{"formula": "Sb3Te2S", "sg": "P-3m1", "case": "P substituting for Sb (site 2 of 3), 1 in 18", "xc": "r²SCAN+D3(BJ)", "theoretical gap between filled and empty levels [eV]": 0.044}